Computed values

According to DFT-r2SCAN, Ag2BaGa2Sr [P-3m1, no. 164] has a crystallographic density Dx of 5.813 g/cm3, a nearest-neighbor distance averaged over all atoms of 2.944 angstrom, an a-axis length of 4.639 angstrom, a c-axis lattice parameter of 8.890 angstrom and a mean bond length between the Ag site and its 3 nearest neighbours of 2.679 angstrom.
According to DFT-r2SCAN, Cu2IrTi [Fm-3m, no. 225] has a crystallographic density Dx of 11.55 g/cm3, a nearest-neighbor distance averaged over all atoms of 2.579 angstrom, an a-axis length of 5.955 angstrom and a mean bond length between the Ir site and its 8 nearest neighbours of 2.579 angstrom.
According to DFT-r2SCAN, TaV [P4/nmm, no. 129] (superlattice period 4 + 4) has a crystallographic density Dx of 12.21 g/cm3, a nearest-neighbor distance averaged over all atoms of 2.706 angstrom, an a-axis length of 3.177 angstrom, a c-axis lattice parameter of 12.50 angstrom, an average nearest-neighbor distance around Ta (CN = 8) of 2.821 angstrom and an average nearest-neighbor distance around V (CN = 8) of 2.659 angstrom.
At the DFT-PBEsol level, C3Ti2WZr3 [P3m1, no. 156] shows a crystallographic density Dx of 7.396 g/cm3, a nearest-neighbor distance averaged over all atoms of 2.183 angstrom, an a-axis length of 3.162 angstrom, a c-axis lattice parameter of 15.28 angstrom and a mean bond length between the Zr site and its 3 nearest neighbours of 2.257 angstrom.
According to DFT-PBEsol, BrCl2Na [R-3m, no. 166] has a crystallographic density Dx of 2.817 g/cm3, a nearest-neighbor distance averaged over all atoms of 2.601 angstrom, an a-axis length of 5.534 angstrom and a mean bond length between the Na site and its 8 nearest neighbours of 3.272 angstrom.
At the DFT-PBEsol level, CdGeZn [Cmcm, no. 63] (remark: doubtful: the cell's symmetry or starting geometry may have kept it from a lower structure) shows a crystallographic density Dx of 7.082 g/cm3, a nearest-neighbor distance averaged over all atoms of 2.647 angstrom, an a-axis length of 4.201 angstrom, a lattice constant b of 7.291 angstrom, a c-axis lattice parameter of 7.667 angstrom and a mean bond length between the Cd site and its 12 nearest neighbours of 3.093 angstrom.
According to DFT-r2SCAN, GeSi5Sn6 [Cm, no. 8] has a crystallographic density Dx of 4.697 g/cm3, a nearest-neighbor distance averaged over all atoms of 2.493 angstrom, an a-axis length of 7.397 angstrom, a lattice constant b of 12.69 angstrom, a c-axis lattice parameter of 7.399 angstrom and a lattice angle β of the conventional cell of 109.6 °.
At the r2SCAN+D3(BJ) level, Al3GaSe8 [P1, no. 1] shows a crystallographic density Dx of 4.184 g/cm3, a nearest-neighbor distance averaged over all atoms of 2.362 angstrom, an a-axis length of 6.281 angstrom, a lattice constant b of 6.969 angstrom, a c-axis lattice parameter of 8.186 angstrom and an average nearest-neighbor distance around Ga (CN = 4) of 2.437 angstrom.